Computed values

tetragonal Nb5Mo4Ru (space group P4/mmm)
functional: SevenNet-l3i5 (machine-learned potential)
C44: 42.67 GPa
ν (Hill average): 0.416
longitudinal wave velocity of the polycrystalline aggregate: 5.495 km/s
v_t (polycrystal): 2.083 km/s
elastic Debye temperature θ_D: 274.3 K

CaYS2 (space group P63/mmc)
functional: SevenNet-0 (machine-learned potential)
C44: 34.27 GPa
ν (Hill average): 0.298
longitudinal wave velocity of the polycrystalline aggregate: 5.607 km/s
v_t (polycrystal): 3.008 km/s
elastic Debye temperature θ_D: 353.3 K

rhombohedral MgZrO3 (magnesium zirconate) (space group R-3), (11-20) facet, 10.7 Å film
functional: DFT-PBEsol
calculated band gap: 3.50 eV

tetragonal BaAgSb(100) surface (space group I4_1md), 7.1 Å film
functional: DFT-PBEsol
surface energy per unit area: 0.83 J/m2

ScHf5Si4 (space group P4/m), neutral Si vacancy, 40-atom cell
functional: DFT-r2SCAN
average outward displacement of the defect's nearest neighbors: 0.005 Å
largest atomic shift in the host crystal: 0.043 Å

monoclinic potassium lutetium tungstate, neutral point defect V_O (site 2 of 4), 24-atom cell
functional: DFT-PBEsol
net spin magnetisation per cell: 2 μ_B
largest atomic spin magnetic moment: 0.562 μ_B

monoclinic HfZrS3Te (space group Pm)
functional: HSE06+D3
a-axis lattice constant: 9.053 Å
lattice constant b: 3.724 Å
cell parameter along the c axis: 9.055 Å
density ρ: 5.369 g/cm³
mean distance to the closest neighbouring atom: 2.579 Å
lattice angle β of the conventional cell: 90.41 degrees

Ca2RhPt3Si4 (space group C222), Zn substituting for Si (site 3 of 3), 1 in 12
functional: DFT-PBEsol
near-Fermi-level density of states (DOS, window half-width ≈ 0.4 eV): 0.384 states/eV per atom